Calculated properties

1. (001)-oriented polar orthorhombic Hf0.5Zr0.5O2 (space group Pca2_1) between short-circuited titanium-terminated TiN(111) electrodes, 8 cation planes thick, ordered alloy, rock-salt TiN strained to fit the film, abrupt single-domain model, polarization counted from cubic fluorite, with 1 O added for each outermost cation at its top interface, polarized away from the top interface: PBEsol on r2SCAN+rVV10 geometries (remark: the same calculation in HSE06 missed its lab check; the film became distorted at an interface) E_C − E_F at the interface that the polarisation points away from 1.26 eV, electron SBH at the interface on the head side of the polarization vector 0.37 eV, p-type Schottky barrier with polarisation pointing away from the interface 2.73 eV, hole SBH at the interface on the head side of the polarization vector 3.62 eV
2. a shorted capacitor of tetragonal (P4mm) KNbO3 (001) between Ir(001) electrodes, 17 cation planes thick, ending in KO, fcc Ir strained to fit the film, abrupt single-domain model: TASK on r2SCAN+rVV10 geometries (remark: the same calculation in HSE06 missed its lab check; carriers spilled into the film in r2SCAN+rVV10, so barriers and fields reflect a pinned band edge, not the interface) E_C − E_F at the interface that the polarisation points away from 0.72 eV, electron SBH at the interface on the head side of the polarization vector 0.10 eV, p-type Schottky barrier with polarisation pointing away from the interface 1.72 eV, hole SBH at the interface on the head side of the polarization vector 2.34 eV
3. (111)-oriented polar orthorhombic Hf0.5Zr0.5O2 (space group Pca2_1) between short-circuited (0001)-oriented ruthenium electrodes, 6 cation planes thick, ordered alloy, hcp Ru strained to fit the film, abrupt single-domain model, polarization counted from cubic fluorite, with 1 O added for each outermost cation at its top interface, polarized away from the top interface: PBEsol with a finer k-mesh on r2SCAN+rVV10 geometries (remark: the same calculation in HSE06 missed its lab check) E_C − E_F at the interface that the polarisation points away from 2.25 eV, electron SBH at the interface on the head side of the polarization vector 1.77 eV, p-type Schottky barrier with polarisation pointing away from the interface 1.71 eV, hole SBH at the interface on the head side of the polarization vector 2.19 eV
4. a shorted capacitor of tetragonal (P4mm) PbTiO3 (001) between SrO-ended SrRuO3(001) electrodes, 17 cation planes thick, ending in TiO2, cubic perovskite SrRuO3 strained to fit the film, abrupt single-domain model, with Al in place of all the outermost cations at its top interface, polarized toward the top interface: PBEsol with a finer k-mesh on r2SCAN+rVV10 geometries (remark: the same calculation in HSE06 missed its lab check; carriers spilled into the film in r2SCAN+rVV10, so barriers and fields reflect a pinned band edge, not the interface) E_C − E_F at the interface that the polarisation points away from 1.67 eV, electron SBH at the interface on the head side of the polarization vector 0.76 eV, p-type Schottky barrier with polarisation pointing away from the interface 0.00 eV, hole SBH at the interface on the head side of the polarization vector 0.91 eV
5. NiAl/AlN/NiAl stack in short circuit ((0001)-oriented wurtzite film, Al-terminated (001) electrodes), film thickness 8 cation planes, CsCl-structured NiAl strained in-plane to match the film, atomically sharp interfaces, single-domain state: r2SCAN+rVV10 (remark: the same calculation in HSE06 missed its lab check; the electrode is strained by up to 6.0%) E_C − E_F at the interface that the polarisation points away from 1.86 eV, electron SBH at the interface on the head side of the polarization vector 2.81 eV, p-type Schottky barrier with polarisation pointing away from the interface 3.10 eV, hole SBH at the interface on the head side of the polarization vector 2.14 eV
6. a shorted capacitor of polar (Pca21) HfO2 (001) between Si-ended MoSi2(001) electrodes, 8 cation planes thick, tetragonal MoSi2 strained to fit the film, abrupt single-domain model, polarization counted from cubic fluorite: RPBE on r2SCAN+rVV10 geometries (remark: the same calculation in HSE06 missed its lab check) E_C − E_F at the interface that the polarisation points away from 1.78 eV, electron SBH at the interface on the head side of the polarization vector 2.43 eV, p-type Schottky barrier with polarisation pointing away from the interface 2.85 eV, hole SBH at the interface on the head side of the polarization vector 2.20 eV
7. (001)-oriented polar orthorhombic Hf0.5Zr0.5O2 (space group Pca2_1) between short-circuited titanium-terminated TiB2(0001) electrodes, monodomain ordered-alloy ferroelectric 8 cation layers thick, AlB2-type TiB2 constrained to its in-plane lattice, abrupt interfaces, polarization with respect to Fm-3m fluorite: spin-polarized r2SCAN+rVV10 on geometries relaxed without spin (remark: the same calculation in HSE06 missed its lab check; a band edge is near the Fermi level in r2SCAN+rVV10, so carriers may spill into the film) E_C − E_F at the interface that the polarisation points away from 0.80 eV, electron SBH at the interface on the head side of the polarization vector 0.17 eV, p-type Schottky barrier with polarisation pointing away from the interface 3.78 eV, hole SBH at the interface on the head side of the polarization vector 4.42 eV
8. TiN/AlN/TiN stack in short circuit ((0001)-oriented wurtzite film, Ti-terminated (111) electrodes), t_FE = 6 cation layers, TiN (rock salt) strained to the FE, abrupt interfaces, single domain: TASK on r2SCAN+rVV10 geometries (remark: the same calculation in HSE06 missed its lab check; the film is so thin that its interfaces distort its middle; sensitive to spin) E_C − E_F at the interface that the polarisation points away from 2.75 eV, electron SBH at the interface on the head side of the polarization vector 3.20 eV, p-type Schottky barrier with polarisation pointing away from the interface 3.27 eV, hole SBH at the interface on the head side of the polarization vector 2.82 eV